Calculated properties

Calculations on Hf₂N (space group P4₂/mnm) with r2SCAN yield an area fraction of {001} facets in the Wulff shape of 1.4 %. Calculations on an isolated Ir solute atom in Hf₆N (space group P-31m) with r2SCAN yield a solution energy of Ir relative to its pure element of 0.12 eV, an enthalpy of solution of Ir at saturation of 2.56 eV and an Ir impurity relaxation volume Ω_rel of -5.9 Å³. With r2SCAN, we obtain for Ag₃CaGa₂ (space group Cmmm) a D_calc of 7.15 g/cc, an energy relative to the most stable decomposition products of 49 meV atom⁻¹, an atomization energy per atom of 2.98 eV/atom and a DOS at E_F of 0.33 per eV per atom. Calculations on Al₁₆MnO₆₄Si₁₆Sr₇ (space group P-3) with r2SCAN (remark: the magnetic order is undecided) yield a maximum magnetic moment on an individual atom of 4.53 μB and a volume magnetization μ_0M of 0.04 T. With r2SCAN, we obtain for AgNb₂Se₄ (space group P3m1) a mean atomic volume of 21.9 Å³ per atom. With r2SCAN, we obtain for CdTi (space group P4/nmm) an area fraction of {001} facets in the Wulff shape of 27.7 %. Calculations on Bi2Te2O5(TeO3)2 (space group P21/c) with HSE06 yield an E_form of -1.03 eV/atom. Calculations on a Cu interstitial defect in PdSe₃Si (space group C2/m) with r²SCAN+rVV10, against HSE06's band edges yield an E_C − E_D of 0.15 eV and an ionisation energy of the defect's deepest level with respect to the closer band edge of 0.15 eV. With the study of doping limits (r²SCAN, against HSE06's band edges), we obtain for ordered Mg₀.₅Hg₀.₅Te (space group I-42d) an E_F − E_V at the p-type doping limit of 0.13 eV, an n-type dopability limit below the conduction-band minimum (CBM) of 0.04 eV and a higher of the two doping limits, each measured into the gap from its band edge of 0.13 eV. Calculations on CaN₄Ti₃ (100) (space group I4/mmm) with RPBE yield a C adsorption energy (RPBE) of 3.26 eV. Calculations on 1T'-TaTe₂ (space group C2/m) (no spin) with r²SCAN+rVV10 yield a D_calc of 9.04 g/cc, an atomization energy per atom of 4.88 eV/atom and a DOS at E_F of 0.342 per eV per atom. Experiment gives TaTe2 (C2/m) a density of 9.4 g/cm³. Calculations on Br₂ClNbO (space group C2) with r²SCAN+rVV10 yield a bulk elastic modulus of 17 GPa. Calculations on O₆ScY₃ (space group Ia-3) with HSE06 yield a calculated E_g^dir of 5.37 eV and a calculated E_gap with SO coupling of 5.35 eV. Calculations on AgZn2AlSe4 (space group I-42m) with HSE06 yield a calculated electronic band gap of 2.21 eV. With r2SCAN, we obtain for AsHfMn (space group Pnma) a magnetic moment per atom of 0.00 μB per atom. Calculations on Ag₂O₃ (space group Fdd2) with r²SCAN, harmonic yield a r2SCAN frequency of the lowest optical mode at Γ (negative values denote imaginary frequencies) of 108 cm^-1, a maximum Γ-point phonon frequency ω_max (r²SCAN, no non-analytic term correction) of 578 cm^-1, a r2SCAN frequency of the softest cell-doubling mode (imaginary shown as negative) of 66 cm^-1, a largest imaginary phonon frequency (r2SCAN, given as negative, 0 if none) of 0 cm^-1, a highest frequency in the r²SCAN phonon dispersion of 614 cm^-1 and a centre of gravity of the r²SCAN vibrational density of states of 339 cm^-1.